When F on C's site in C (Fd-3m) (charge -1, spin 1, about C3v symmetry, nucleus: F with 1 C at 1.33 Å, part of the defect, 2.02 Å from the atom with the most spin) is calculated with PBEsol on HSE06 geometries (remark: in a test radical the isotropic part was over 25% off the all-electron value), the isotropic ¹⁹F hyperfine coupling constant is -39.7 MHz and the ¹⁹F axial hyperfine parameter (A∥ − a_iso)/2 is -51.9 MHz.

We ran PBEsol on HSE06 geometries on the complex formed by F substituting for O and a missing O atom (FO–VO) in m-hafnia (charge -2, spin 1/2, on the O site with 4 Hf at a mean 2.20 Å and the O site with 3 Hf at a mean 2.08 Å, about C1 symmetry, nucleus: F with 3 Hf at 2.11 to 2.25 Å, part of the defect, 3.77 Å from the atom with the most spin) (remark: in a test radical the isotropic part was over 25% off the all-electron value) and found that its isotropic ¹⁹F hyperfine coupling constant is 5.38 MHz and its ¹⁹F axial hyperfine parameter (A∥ − a_iso)/2 is -0.97 MHz.

When the complex formed by F substituting for O and N substituting for O (FO–NO) in monoclinic gallium(III) oxide (charge +1, spin 1/2, on the O site with 3 Ga at a mean 1.91 Å and the O site with 3 Ga at a mean 1.87 Å, about C1 symmetry, nucleus: F with 2 Ga at 1.92 to 2.17 Å, part of the defect, 2.89 Å from the atom with the most spin) is calculated with r²SCAN on HSE06 geometries (remark: in a test radical the isotropic part was over 25% off the all-electron value), the isotropic ¹⁹F hyperfine coupling constant is -5.34 MHz and the ¹⁹F axial hyperfine parameter (A∥ − a_iso)/2 is 6.31 MHz.

We ran PBEsol on HSE06 geometries on F substituting for N (FN) in gallium(III) nitride (charge +1, spin 1/2, about Cs symmetry, nucleus: F with 3 Ga at 2.05 to 2.07 Å, part of the defect, 2.67 Å from the atom with the most spin) (remark: this charge is never the stable one; in a test radical the isotropic part was over 25% off the all-electron value) and found that its isotropic ¹⁹F hyperfine coupling constant is 1461 MHz and its ¹⁹F axial hyperfine parameter (A∥ − a_iso)/2 is 77.5 MHz.

When Ge on Si's site next to interstitial F in alpha-quartz SiO2 (P3221) (charge 0, spin 1/2, about C1 symmetry, nucleus: F with 1 Ge at 1.82 Å and 1 O at 2.02 Å, part of the defect, 2.02 Å from the atom with the most spin) is calculated with r²SCAN on HSE06 geometries (remark: HSE06, which gave the structure, may spread the hole too far; in a test radical the isotropic part was over 25% off the all-electron value), the isotropic ¹⁹F hyperfine coupling constant is 348 MHz and the ¹⁹F axial hyperfine parameter (A∥ − a_iso)/2 is 482 MHz.

We ran HSE06 hybrid DFT on the complex formed by F substituting for O and a missing O atom (FO–VO) in alpha-aluminum oxide (R-3c) (charge 0, spin 1/2, about C1 symmetry, nucleus: F with 3 Al at 1.77 to 2.07 Å, part of the defect, 2.53 Å from the atom with the most spin) (remark: in a test radical the isotropic part was over 25% off the all-electron value) and found that its isotropic ¹⁹F hyperfine coupling constant is 1152 MHz and its ¹⁹F axial hyperfine parameter (A∥ − a_iso)/2 is 76.3 MHz.

When C on Si's site next to interstitial F in diamond cubic Si (Fd-3m) (charge 0, spin 1/2, about Cs symmetry, nucleus: F with 2 Si at 1.75 to 1.83 Å, part of the defect, 1.83 Å from the atom with the most spin) is calculated with DD-PBE0 on HSE06 geometries (remark: this charge is never the stable one; probably depends on the cell's size; rough, as it's sensitive to the k-mesh), the isotropic ¹⁹F hyperfine coupling constant is 163 MHz and the ¹⁹F axial hyperfine parameter (A∥ − a_iso)/2 is 6.24 MHz.

We ran HSE06 hybrid DFT on the complex formed by F substituting for C and a missing C atom (FC–VC) in 4H-silicon carbide (4H polytype, charge +2, spin 1/2, on the quasi-cubic site of C and the quasi-cubic site of C, about C1 symmetry, nucleus: F with 2 Si at 1.88 to 1.90 Å, part of the defect, 3.73 Å from the atom with the most spin) (remark: rough, as it's sensitive to the k-mesh; in a test radical the isotropic part was over 25% off the all-electron value) and found that its isotropic ¹⁹F hyperfine coupling constant is -35.2 MHz and its ¹⁹F axial hyperfine parameter (A∥ − a_iso)/2 is 1.43 MHz.

When F on O's site next to a vacancy of Si in Si2N2O (Cmc21) (charge -1, spin 1, about C1 symmetry, nucleus: F with 1 Si at 1.58 Å, part of the defect, 3.01 Å from the atom with the most spin) is calculated with r²SCAN on HSE06 geometries (remark: in a test radical the isotropic part was over 25% off the all-electron value), the isotropic ¹⁹F hyperfine coupling constant is -7.41 MHz and the ¹⁹F axial hyperfine parameter (A∥ − a_iso)/2 is 1.96 MHz.

When the complex formed by F substituting for O and Mg substituting for In (FO–MgIn) in cubic indium(III) oxide (charge +1, spin 1/2, on the In site with 6 O at a mean 2.18 Å, about C1 symmetry, nucleus: F with 1 Mg at 2.14 Å and 3 In at 2.23 to 2.42 Å, part of the defect, 3.02 Å from the atom with the most spin) is calculated with r²SCAN on HSE06 geometries (remark: in a test radical the isotropic part was over 25% off the all-electron value), the isotropic ¹⁹F hyperfine coupling constant is -5.30 MHz and the ¹⁹F axial hyperfine parameter (A∥ − a_iso)/2 is 4.25 MHz.

We ran DD-PBE0 on HSE06 geometries on the complex formed by Sn substituting for Ga and F in an interstitial position (Sn_{Ga}–Fᵢ) in IGZO (P2/m) (Ga and Zn ordered in rows, charge +1, spin 1/2, about Cs symmetry, nucleus: F with 2 Zn at 1.95 Å and 1 Sn at 2.07 Å, part of the defect, 2.29 Å from the atom with the most spin) and found that its isotropic ¹⁹F hyperfine coupling constant is 103 MHz, its ¹⁹F axial hyperfine parameter (A∥ − a_iso)/2 is 44.0 MHz and its integrated spin magnetization in the atom's Voronoi volume is 0.021 electrons.

We ran PBEsol on HSE06 geometries on F substituting for O (FO) in hexagonal lanthana (P-3m1) (charge 0, spin 1/2, on the O site with 6 La at a mean 2.73 Å, about C3v symmetry, nucleus: F with 6 La at 2.79 to 2.84 Å and 6 O at 3.08 to 3.11 Å, part of the defect, 5.04 Å from the atom with the most spin) (remark: this charge is never the stable one; the defect's images may have set the spin's place; in a test radical the isotropic part was over 25% off the all-electron value) and found that its isotropic ¹⁹F hyperfine coupling constant is -0.76 MHz and its ¹⁹F axial hyperfine parameter (A∥ − a_iso)/2 is 1.84 MHz.